{"compound": "Ni3RhSb8", "space_group": "P2/m", "system": "(110) surface", "method": "DFT-r2SCAN", "r²SCAN adsorption energy of CH3 [eV]": 0.53}